Relaxed structures from a DFT study of interstitial He at the 1/2⟨110⟩ edge dislocation in Au (Fm-3m)

They can include metastable forms and reference structures, such as a clean host or a free molecule. Learned potentials proposed many of the starting structures, and made any amorphous part.

The host after the guest has left (Au744), relaxed in PBEsol with the first 506 atoms held:
744
Lattice="45.2454 0 0 0.075 28.1256 2.5003 0 0 10.0012" pbc="T T T"
Au 8.725 1.284 0.74
Au 23.876 1.319 0.722
Au 11.742 1.388 0.701
Au 14.77 1.437 0.68
Au 17.816 1.442 0.676
Au 20.855 1.407 0.688
Au 36.059 7.801 0.727
Au 38.954 7.782 0.73
Au 41.85 7.791 0.73
Au 44.748 7.834 0.726
Au 2.397 7.917 0.72
Au 30.279 7.947 0.721
Au 33.164 7.853 0.723
Au 5.265 8.04 0.729
Au 27.429 8.082 0.746
Au 2.692 1.002 0.824
Au 5.706 1.143 0.784
Au 8.085 8.195 0.786
Au 24.631 8.24 0.828
Au 44.934 0.892 0.854
Au 10.857 8.327 0.906
Au 21.872 8.342 0.965
Au 19.122 8.338 1.106
Au 13.607 8.359 1.054
Au 16.362 8.323 1.15
Au 13.216 3.692 1.431
Au 16.287 3.703 1.404
Au 19.368 3.695 1.414
Au 7.133 3.493 1.539
Au 25.469 3.533 1.517
Au 10.166 3.622 1.484
Au 22.427 3.647 1.46
Au 1.121 3.234 1.616
Au 43.388 3.154 1.634
Au 4.117 3.352 1.584
Au 40.397 10.148 1.553
Au 0.866 10.234 1.57
Au 34.683 10.187 1.561
Au 37.539 10.153 1.553
Au 43.256 10.17 1.56
Au 3.706 10.35 1.588
Au 31.834 10.263 1.575
Au 29.002 10.393 1.602
Au 6.524 10.511 1.628
Au 26.188 10.561 1.65
Au 0.771 17.392 1.59
Au 9.333 10.673 1.691
Au 23.378 10.706 1.72
Au 3.58 17.543 1.659
Au 6.395 17.71 1.705
Au 9.23 17.838 1.727
Au 12.082 17.915 1.736
Au 14.941 17.947 1.742
Au 17.8 17.95 1.741
Au 20.657 17.926 1.733
Au 23.508 17.863 1.718
Au 12.148 10.764 1.77
Au 14.959 10.774 1.836
Au 17.758 10.766 1.849
Au 20.563 10.766 1.799
Au 14.734 5.961 2.128
Au 17.836 5.956 2.11
Au 11.62 5.932 2.216
Au 20.948 5.943 2.174
Au 27.104 5.74 2.337
Au 8.536 5.837 2.303
Au 24.056 5.868 2.272
Au 38.944 5.437 2.425
Au 33.065 5.519 2.405
Au 36.009 5.46 2.419
Au 41.877 5.451 2.424
Au 44.818 5.5 2.414
Au 2.53 5.586 2.391
Au 30.101 5.614 2.378
Au 5.511 5.705 2.356
Au 41.815 12.536 2.389
Au 44.653 12.575 2.41
Au 2.242 12.672 2.435
Au 22.379 27.209 2.439
Au 13.37 27.258 2.431
Au 16.373 27.289 2.425
Au 19.377 27.273 2.427
Au 5.064 12.825 2.466
Au 27.656 12.873 2.475
Au 7.881 12.995 2.504
Au 24.837 13.035 2.514
Au 10.707 13.117 2.546
Au 2.024 19.863 2.49
Au 4.35 26.916 2.527
Au 7.366 27.061 2.485
Au 10.372 27.181 2.451
Au 22.01 13.134 2.558
Au 13.537 13.169 2.586
Au 16.361 13.175 2.608
Au 19.182 13.169 2.596
Au 4.832 20.02 2.564
Au 7.691 20.152 2.58
Au 10.581 20.245 2.574
Au 13.479 20.298 2.568
Au 16.376 20.317 2.565
Au 19.271 20.307 2.564
Au 22.166 20.265 2.566
Au 1.331 26.782 2.569
Au 10.233 1.343 3.22
Au 25.387 1.255 3.243
Au 13.253 1.419 3.188
Au 16.292 1.444 3.176
Au 19.338 1.43 3.18
Au 22.366 1.37 3.203
Au 34.611 7.822 3.225
Au 37.507 7.788 3.229
Au 40.402 7.783 3.231
Au 43.299 7.808 3.229
Au 0.952 7.87 3.223
Au 31.719 7.895 3.221
Au 3.836 7.973 3.221
Au 28.848 8.009 3.228
Au 6.682 8.115 3.25
Au 1.189 0.941 3.341
Au 4.198 1.07 3.305
Au 7.216 1.216 3.263
Au 26.023 8.162 3.279
Au 9.475 8.27 3.34
Au 0.808 15.003 3.265
Au 3.63 15.142 3.306
Au 6.448 15.313 3.343
Au 23.248 8.304 3.393
Au 9.273 15.454 3.371
Au 12.109 15.536 3.394
Au 20.619 15.545 3.396
Au 23.454 15.48 3.37
Au 14.947 15.566 3.411
Au 17.783 15.567 3.412
Au 6.047 22.423 3.434
Au 9.021 22.534 3.402
Au 11.973 22.612 3.381
Au 20.78 22.63 3.375
Au 14.911 22.654 3.371
Au 17.844 22.66 3.369
Au 12.233 8.358 3.48
Au 20.498 8.352 3.541
Au 3.036 22.29 3.481
Au 14.983 8.34 3.616
Au 17.743 8.322 3.647
Au 14.748 3.701 3.913
Au 17.829 3.701 3.905
Au 20.9 3.68 3.934
Au 26.984 3.461 4.044
Au 8.648 3.562 4.013
Au 23.95 3.597 3.988
Au 11.689 3.666 3.956
Au 41.903 3.13 4.138
Au 44.876 3.189 4.128
Au 2.616 3.289 4.102
Au 5.622 3.421 4.063
Au 38.968 10.148 4.053
Au 33.257 10.219 4.068
Au 36.11 10.166 4.057
Au 41.827 10.155 4.056
Au 44.685 10.196 4.064
Au 2.288 10.285 4.078
Au 30.415 10.321 4.086
Au 5.117 10.426 4.105
Au 27.593 10.475 4.123
Au 2.176 17.46 4.127
Au 7.929 10.596 4.157
Au 24.784 10.642 4.183
Au 10.74 10.73 4.23
Au 4.986 17.629 4.186
Au 7.81 17.78 4.218
Au 10.655 17.883 4.233
Au 13.511 17.936 4.24
Au 19.228 17.942 4.238
Au 22.084 17.901 4.227
Au 16.371 17.952 4.243
Au 4.433 24.638 4.248
Au 7.445 24.777 4.207
Au 10.434 24.886 4.177
Au 22.317 24.912 4.167
Au 13.409 24.956 4.161
Au 16.376 24.985 4.156
Au 19.343 24.97 4.157
Au 21.971 10.748 4.261
Au 13.555 10.776 4.307
Au 19.159 10.769 4.331
Au 1.404 24.503 4.301
Au 16.359 10.767 4.351
Au 16.286 5.958 4.608
Au 19.389 5.955 4.633
Au 22.508 5.913 4.725
Au 13.179 5.955 4.667
Au 7.017 5.772 4.833
Au 25.588 5.808 4.809
Au 10.07 5.893 4.764
Au 37.477 5.444 4.924
Au 40.41 5.44 4.926
Au 1.049 5.539 4.904
Au 34.539 5.485 4.914
Au 43.346 5.471 4.921
Au 4.016 5.642 4.875
Au 31.586 5.562 4.893
Au 28.608 5.674 4.86
Au 43.234 12.549 4.899
Au 0.826 12.616 4.923
Au 11.871 27.226 4.939
Au 20.878 27.247 4.931
Au 14.871 27.28 4.927
Au 17.875 27.287 4.926
Au 3.654 12.743 4.95
Au 6.472 12.912 4.985
Au 26.247 12.959 4.994
Au 9.293 13.065 5.025
Au 23.424 13.094 5.036
Au 3.421 19.942 5.036
Au 2.84 26.845 5.049
Au 5.859 26.99 5.006
Au 8.871 27.126 4.967
Au 23.88 27.16 4.952
Au 12.122 13.151 5.067
Au 14.95 13.175 5.101
Au 17.771 13.173 5.106
Au 20.595 13.158 5.079
Au 6.256 20.09 5.077
Au 9.134 20.204 5.078
Au 12.03 20.277 5.071
Au 14.928 20.312 5.066
Au 17.823 20.316 5.064
Au 20.719 20.291 5.065
Au 8.725 1.284 5.741
Au 23.876 1.319 5.722
Au 11.742 1.388 5.702
Au 14.77 1.437 5.68
Au 17.816 1.442 5.676
Au 20.855 1.407 5.689
Au 36.059 7.801 5.728
Au 38.954 7.782 5.73
Au 41.85 7.791 5.731
Au 44.748 7.834 5.727
Au 2.397 7.917 5.721
Au 30.279 7.947 5.722
Au 33.164 7.853 5.723
Au 5.265 8.04 5.729
Au 27.429 8.082 5.746
Au 44.638 14.96 5.743
Au 2.692 1.002 5.825
Au 5.706 1.143 5.785
Au 8.085 8.195 5.787
Au 24.631 8.24 5.829
Au 2.22 15.065 5.786
Au 5.039 15.228 5.826
Au 44.934 0.892 5.855
Au 10.857 8.327 5.907
Au 7.859 15.39 5.858
Au 24.869 15.425 5.856
Au 10.69 15.503 5.884
Au 22.037 15.52 5.884
Au 13.528 15.556 5.904
Au 16.365 15.569 5.914
Au 19.2 15.56 5.907
Au 7.538 22.482 5.917
Au 10.499 22.578 5.89
Au 13.443 22.638 5.875
Au 19.311 22.649 5.871
Au 22.252 22.601 5.881
Au 16.378 22.661 5.87
Au 21.872 8.342 5.966
Au 1.511 22.229 6.014
Au 4.548 22.358 5.955
Au 19.122 8.338 6.106
Au 13.607 8.359 6.054
Au 16.362 8.323 6.15
Au 13.216 3.692 6.431
Au 16.287 3.703 6.404
Au 19.368 3.695 6.415
Au 7.133 3.493 6.54
Au 25.469 3.533 6.517
Au 10.166 3.622 6.485
Au 22.427 3.648 6.46
Au 1.121 3.234 6.617
Au 43.388 3.154 6.635
Au 4.117 3.352 6.585
Au 40.397 10.148 6.554
Au 0.866 10.234 6.57
Au 34.683 10.187 6.562
Au 37.539 10.153 6.554
Au 43.256 10.17 6.56
Au 3.706 10.35 6.589
Au 31.834 10.263 6.576
Au 29.002 10.393 6.602
Au 6.524 10.511 6.628
Au 26.188 10.561 6.65
Au 0.771 17.392 6.591
Au 9.333 10.673 6.692
Au 23.378 10.706 6.721
Au 3.58 17.543 6.66
Au 6.395 17.71 6.705
Au 9.23 17.838 6.727
Au 12.082 17.915 6.737
Au 14.941 17.947 6.742
Au 17.8 17.95 6.742
Au 20.657 17.926 6.733
Au 23.508 17.863 6.719
Au 5.942 24.71 6.727
Au 8.942 24.836 6.69
Au 11.923 24.926 6.667
Au 20.829 24.947 6.661
Au 14.893 24.976 6.658
Au 17.859 24.983 6.656
Au 12.148 10.764 6.77
Au 14.959 10.774 6.837
Au 17.758 10.766 6.85
Au 20.563 10.766 6.8
Au 2.92 24.567 6.774
Au 14.734 5.961 7.129
Au 17.836 5.956 7.11
Au 11.62 5.933 7.217
Au 20.948 5.943 7.175
Au 27.104 5.74 7.338
Au 8.536 5.837 7.304
Au 24.056 5.868 7.272
Au 38.944 5.437 7.426
Au 33.065 5.519 7.405
Au 36.009 5.46 7.42
Au 41.877 5.451 7.425
Au 44.818 5.5 7.414
Au 2.53 5.586 7.392
Au 30.101 5.614 7.378
Au 5.511 5.705 7.356
Au 41.815 12.536 7.39
Au 44.653 12.575 7.411
Au 2.242 12.672 7.436
Au 22.379 27.209 7.44
Au 13.37 27.258 7.432
Au 16.373 27.289 7.426
Au 19.377 27.273 7.427
Au 5.064 12.825 7.467
Au 27.656 12.873 7.475
Au 7.881 12.995 7.505
Au 24.837 13.035 7.515
Au 10.707 13.117 7.547
Au 2.024 19.863 7.491
Au 4.35 26.916 7.527
Au 7.366 27.061 7.486
Au 10.372 27.181 7.452
Au 22.01 13.134 7.559
Au 13.537 13.169 7.587
Au 16.361 13.175 7.608
Au 19.182 13.169 7.597
Au 4.832 20.02 7.564
Au 7.691 20.152 7.581
Au 10.581 20.245 7.575
Au 13.479 20.298 7.568
Au 16.376 20.317 7.565
Au 19.271 20.307 7.565
Au 22.166 20.265 7.567
Au 1.331 26.782 7.57
Au 10.233 1.343 8.22
Au 25.387 1.255 8.244
Au 13.253 1.419 8.188
Au 16.292 1.444 8.177
Au 19.338 1.43 8.18
Au 22.366 1.37 8.203
Au 34.611 7.822 8.226
Au 37.507 7.788 8.23
Au 40.402 7.783 8.231
Au 43.299 7.808 8.229
Au 0.952 7.87 8.224
Au 31.719 7.895 8.221
Au 3.836 7.973 8.222
Au 28.848 8.009 8.229
Au 1.189 0.941 8.341
Au 4.198 1.07 8.306
Au 7.216 1.216 8.263
Au 6.682 8.115 8.25
Au 26.023 8.162 8.279
Au 9.475 8.27 8.34
Au 0.808 15.003 8.265
Au 3.63 15.142 8.307
Au 6.448 15.313 8.344
Au 23.248 8.304 8.393
Au 9.273 15.454 8.372
Au 12.109 15.536 8.395
Au 20.619 15.545 8.397
Au 23.454 15.48 8.37
Au 14.947 15.566 8.411
Au 17.783 15.567 8.413
Au 6.047 22.423 8.435
Au 9.021 22.534 8.402
Au 11.973 22.612 8.381
Au 20.78 22.63 8.375
Au 14.911 22.654 8.372
Au 17.844 22.66 8.37
Au 12.233 8.358 8.481
Au 20.498 8.352 8.541
Au 3.036 22.29 8.481
Au 14.983 8.34 8.616
Au 17.743 8.322 8.647
Au 14.749 3.701 8.913
Au 17.829 3.701 8.905
Au 20.9 3.68 8.934
Au 26.984 3.461 9.044
Au 8.648 3.562 9.013
Au 23.95 3.597 8.989
Au 11.689 3.666 8.957
Au 41.903 3.13 9.139
Au 44.876 3.189 9.128
Au 2.616 3.289 9.102
Au 5.622 3.421 9.064
Au 38.968 10.148 9.053
Au 33.257 10.219 9.068
Au 36.11 10.166 9.057
Au 41.827 10.155 9.056
Au 44.685 10.196 9.065
Au 2.288 10.285 9.078
Au 30.415 10.321 9.087
Au 5.117 10.426 9.106
Au 27.593 10.475 9.123
Au 2.176 17.46 9.128
Au 7.928 10.596 9.157
Au 24.784 10.642 9.183
Au 10.74 10.73 9.23
Au 4.986 17.629 9.186
Au 7.81 17.78 9.219
Au 10.655 17.883 9.233
Au 13.511 17.936 9.24
Au 19.228 17.942 9.238
Au 22.084 17.901 9.227
Au 16.371 17.952 9.243
Au 4.433 24.638 9.249
Au 7.445 24.777 9.207
Au 10.434 24.886 9.177
Au 22.317 24.912 9.168
Au 13.409 24.956 9.161
Au 16.376 24.985 9.156
Au 19.343 24.97 9.158
Au 21.971 10.748 9.261
Au 13.555 10.776 9.308
Au 19.159 10.769 9.332
Au 1.404 24.503 9.301
Au 16.359 10.767 9.352
Au 16.286 5.958 9.609
Au 19.389 5.955 9.633
Au 22.508 5.913 9.726
Au 13.179 5.955 9.667
Au 7.017 5.772 9.833
Au 25.588 5.808 9.81
Au 10.07 5.893 9.765
Au 37.477 5.444 9.924
Au 40.41 5.44 9.926
Au 1.049 5.539 9.905
Au 34.539 5.485 9.914
Au 43.346 5.471 9.921
Au 4.016 5.642 9.875
Au 31.586 5.562 9.893
Au 28.608 5.674 9.86
Au 43.234 12.549 9.9
Au 0.826 12.616 9.923
Au 11.871 27.226 9.94
Au 20.878 27.247 9.932
Au 14.871 27.28 9.928
Au 17.875 27.287 9.926
Au 3.654 12.743 9.951
Au 6.472 12.912 9.985
Au 26.247 12.959 9.995
Au 9.293 13.065 10.026
Au 23.424 13.094 10.037
Au 3.421 19.942 10.036
Au 2.84 26.845 10.049
Au 5.859 26.99 10.006
Au 8.871 27.126 9.967
Au 23.88 27.16 9.953
Au 12.122 13.151 10.068
Au 14.95 13.175 10.101
Au 17.771 13.173 10.107
Au 20.595 13.158 10.08
Au 6.256 20.09 10.078
Au 9.134 20.204 10.079
Au 12.03 20.277 10.071
Au 14.928 20.312 10.066
Au 17.823 20.316 10.065
Au 20.719 20.291 10.066
Au 44.638 14.96 10.743
Au 2.22 15.065 10.787
Au 5.039 15.228 10.826
Au 7.859 15.39 10.859
Au 24.869 15.425 10.856
Au 10.69 15.503 10.884
Au 22.037 15.52 10.884
Au 13.528 15.556 10.905
Au 16.365 15.569 10.915
Au 19.2 15.56 10.907
Au 7.538 22.482 10.917
Au 10.499 22.578 10.89
Au 13.443 22.638 10.875
Au 19.311 22.649 10.872
Au 22.252 22.601 10.882
Au 16.378 22.661 10.87
Au 1.511 22.229 11.014
Au 4.548 22.358 10.956
Au 5.941 24.71 11.727
Au 8.942 24.836 11.691
Au 11.923 24.926 11.668
Au 20.829 24.947 11.661
Au 14.893 24.976 11.658
Au 17.859 24.983 11.656
Au 2.92 24.567 11.774
Au 32.927 0.916 0.845
Au 29.918 1.037 0.81
Au 26.898 1.184 0.766
Au 35.929 0.839 0.864
Au 38.932 0.808 0.869
Au 41.935 0.827 0.868
Au 37.454 3.121 1.637
Au 40.42 3.116 1.639
Au 34.483 3.17 1.627
Au 31.499 3.261 1.605
Au 28.495 3.389 1.567
Au 31.971 17.425 1.592
Au 29.162 17.584 1.656
Au 26.345 17.747 1.697
Au 38.999 19.778 2.146
Au 41.757 19.745 2.215
Au 36.242 19.753 2.221
Au 36.143 12.547 2.392
Au 38.979 12.53 2.382
Au 33.307 12.6 2.415
Au 30.477 12.711 2.442
Au 44.506 19.75 2.36
Au 33.493 19.775 2.366
Au 30.727 19.9 2.49
Au 28.402 26.956 2.512
Au 25.385 27.099 2.47
Au 27.916 20.058 2.555
Au 25.055 20.183 2.569
Au 34.445 26.71 2.597
Au 37.478 26.661 2.617
Au 40.525 26.655 2.619
Au 43.559 26.691 2.604
Au 31.424 26.814 2.558
Au 37.576 14.927 3.195
Au 40.397 14.922 3.193
Au 43.223 14.935 3.222
Au 34.75 14.953 3.226
Au 31.424 0.972 3.329
Au 28.409 1.109 3.289
Au 31.922 15.035 3.268
Au 29.101 15.185 3.307
Au 26.282 15.355 3.341
Au 37.43 0.818 3.368
Au 40.434 0.811 3.37
Au 34.428 0.872 3.356
Au 43.435 0.854 3.364
Au 26.699 22.459 3.421
Au 23.729 22.562 3.391
Au 32.771 22.21 3.544
Au 29.707 22.328 3.468
Au 35.886 22.149 3.643
Au 45.214 22.181 3.557
Au 38.995 22.141 3.692
Au 42.1 22.136 3.653
Au 38.994 17.332 3.947
Au 36.192 17.33 3.981
Au 41.795 17.32 3.978
Au 35.97 3.141 4.134
Au 38.938 3.113 4.14
Au 32.993 3.211 4.118
Au 30 3.321 4.088
Au 44.609 17.346 4.051
Au 33.378 17.371 4.054
Au 30.566 17.499 4.127
Au 27.755 17.67 4.179
Au 24.929 17.811 4.21
Au 28.315 24.678 4.235
Au 25.305 24.812 4.194
Au 34.391 24.435 4.347
Au 31.345 24.537 4.289
Au 37.456 24.399 4.387
Au 40.539 24.394 4.391
Au 43.605 24.415 4.356
Au 37.619 19.77 4.668
Au 40.38 19.767 4.664
Au 43.131 19.734 4.785
Au 34.868 19.75 4.792
Au 37.561 12.535 4.885
Au 40.397 12.53 4.884
Au 31.89 12.647 4.928
Au 34.725 12.567 4.903
Au 0.639 19.794 4.931
Au 32.114 19.827 4.934
Au 29.065 12.788 4.958
Au 29.328 19.981 5.031
Au 29.913 26.883 5.035
Au 26.892 27.03 4.99
Au 26.491 20.125 5.067
Au 23.613 20.229 5.069
Au 35.959 26.68 5.11
Au 39.002 26.653 5.12
Au 42.045 26.667 5.115
Au 45.068 26.729 5.089
Au 32.934 26.756 5.079
Au 36.164 14.936 5.708
Au 38.986 14.924 5.69
Au 41.809 14.924 5.705
Au 33.335 14.985 5.747
Au 32.927 0.916 5.845
Au 29.918 1.037 5.811
Au 26.898 1.184 5.767
Au 30.51 15.104 5.788
Au 27.692 15.272 5.825
Au 35.929 0.839 5.864
Au 38.932 0.809 5.87
Au 41.935 0.827 5.869
Au 28.197 22.396 5.942
Au 25.21 22.515 5.905
Au 31.23 22.263 6.001
Au 43.659 22.15 6.108
Au 34.328 22.171 6.096
Au 37.443 22.143 6.178
Au 40.546 22.137 6.183
Au 34.786 17.341 6.516
Au 37.594 17.331 6.457
Au 40.393 17.326 6.455
Au 43.201 17.323 6.512
Au 37.454 3.121 6.638
Au 40.421 3.116 6.64
Au 34.483 3.17 6.628
Au 31.499 3.261 6.605
Au 28.495 3.389 6.568
Au 31.971 17.425 6.593
Au 29.162 17.584 6.656
Au 26.345 17.747 6.697
Au 26.807 24.749 6.713
Au 23.809 24.867 6.679
Au 32.866 24.478 6.818
Au 45.129 24.45 6.829
Au 29.828 24.605 6.76
Au 35.921 24.411 6.872
Au 38.998 24.395 6.894
Au 42.075 24.398 6.878
Au 38.999 19.778 7.146
Au 41.757 19.745 7.215
Au 36.242 19.754 7.222
Au 36.143 12.547 7.393
Au 38.979 12.53 7.382
Au 33.307 12.6 7.415
Au 30.477 12.711 7.443
Au 44.506 19.75 7.36
Au 33.493 19.775 7.366
Au 30.727 19.9 7.491
Au 28.402 26.956 7.512
Au 25.385 27.099 7.47
Au 27.916 20.058 7.556
Au 25.055 20.183 7.57
Au 34.445 26.711 7.598
Au 37.479 26.661 7.618
Au 40.525 26.655 7.62
Au 43.559 26.691 7.605
Au 31.424 26.814 7.558
Au 37.576 14.928 8.196
Au 40.397 14.922 8.194
Au 43.223 14.935 8.223
Au 34.75 14.953 8.226
Au 31.424 0.972 8.33
Au 28.409 1.109 8.29
Au 31.922 15.035 8.268
Au 29.101 15.185 8.307
Au 26.283 15.354 8.342
Au 37.43 0.817 8.369
Au 40.434 0.812 8.371
Au 34.428 0.871 8.357
Au 43.435 0.854 8.364
Au 26.699 22.459 8.422
Au 23.729 22.563 8.392
Au 32.769 22.21 8.543
Au 29.706 22.328 8.468
Au 35.888 22.149 8.646
Au 45.214 22.181 8.558
Au 38.995 22.142 8.692
Au 42.1 22.136 8.653
Au 38.994 17.332 8.947
Au 36.192 17.331 8.981
Au 41.795 17.32 8.978
Au 35.97 3.14 9.135
Au 38.937 3.113 9.14
Au 32.993 3.211 9.119
Au 30 3.321 9.088
Au 44.609 17.346 9.052
Au 33.378 17.371 9.055
Au 30.566 17.499 9.128
Au 27.755 17.67 9.18
Au 24.929 17.811 9.21
Au 28.315 24.678 9.235
Au 25.305 24.813 9.194
Au 34.39 24.435 9.347
Au 31.344 24.537 9.289
Au 37.457 24.4 9.388
Au 40.539 24.394 9.391
Au 43.605 24.415 9.356
Au 37.619 19.77 9.668
Au 40.38 19.767 9.664
Au 34.868 19.75 9.793
Au 43.131 19.734 9.786
Au 37.561 12.535 9.886
Au 40.397 12.53 9.884
Au 31.89 12.647 9.929
Au 34.725 12.567 9.903
Au 0.639 19.794 9.931
Au 32.114 19.827 9.935
Au 29.065 12.788 9.959
Au 29.328 19.981 10.032
Au 29.913 26.883 10.036
Au 26.892 27.03 9.99
Au 26.491 20.125 10.067
Au 23.613 20.229 10.069
Au 35.959 26.679 10.11
Au 39.002 26.653 10.121
Au 42.045 26.667 10.115
Au 45.068 26.729 10.09
Au 32.934 26.755 10.08
Au 36.164 14.935 10.708
Au 38.986 14.924 10.691
Au 41.809 14.924 10.706
Au 33.335 14.985 10.748
Au 30.51 15.104 10.789
Au 27.692 15.272 10.826
Au 28.197 22.396 10.943
Au 25.211 22.515 10.905
Au 31.23 22.263 11.001
Au 34.322 22.171 11.093
Au 43.659 22.15 11.108
Au 37.443 22.143 11.18
Au 40.547 22.137 11.184
Au 34.786 17.341 11.516
Au 37.595 17.331 11.457
Au 40.393 17.326 11.455
Au 43.201 17.323 11.513
Au 26.807 24.749 11.713
Au 23.809 24.867 11.679
Au 45.13 24.45 11.83
Au 32.865 24.478 11.819
Au 29.828 24.606 11.761
Au 35.919 24.409 11.871
Au 38.998 24.395 11.895
Au 42.075 24.398 11.879
